{"formula": "CuNiGe3O8", "sg": "Cm, No. 8", "xc": "HSE06", "calculated band gap [eV]": 3.56}
{"formula": "hcp Co", "sg": "P63/mmc", "case": "+4.5% shear strain between [1-100] and [0001]", "xc": "r2SCAN", "remark": "doubtful: the cells may differ in a second way, such as a distortion that only some of them made, so their differences needn't come from the stated change", "lowest optical phonon at the zone centre (negative if imaginary) [cm⁻¹]": 144.7}
{"formula": "WIr", "sg": "P4/mmm", "xc": "sX-LDA", "density of states within about 0.2 eV of the Fermi level [states/eV per atom]": 0.355, "mean Fermi velocity [10⁵ m/s]": 9.856}
{"formula": "Be2HgSSe2", "sg": "Cmc21", "xc": "HSE06", "energy of formation [eV per atom]": -0.74}
{"formula": "Zn2GeSiN4", "sg": "I-42m, No. 121", "case": "under uniaxial strain of -2% in the [001] direction", "xc": "r2SCAN", "calculated band gap [eV]": 2.28}
{"formula": "Rb2PtSe2", "sg": "Immm, No. 71", "case": "(100) plane strained biaxially by +3.6%", "xc": "SOGGA", "energy relative to the unstrained cell [meV/atom]": 11.50, "mean in-plane stress, positive in tension [GPa]": 1.731}
{"formula": "Zn6S5Te", "sg": "Cm, No. 8", "case": "under uniaxial strain of -1% in the [010] direction", "xc": "PET-OMat-S (machine-learned potential)", "remark": "without LO-TO splitting", "top optical phonon [cm⁻¹]": 320}
{"formula": "VW2NbSi4", "sg": "Pmm2, No. 25", "xc": "r2SCAN", "density [g/cm³]": 8.797, "mean distance to the nearest neighbour [Å]": 2.517, "lattice constant a [Å]": 3.153, "lattice constant b [Å]": 7.388, "lattice constant c [Å]": 5.055, "mean distance from the V site to its 12 nearest neighbours [Å]": 2.765}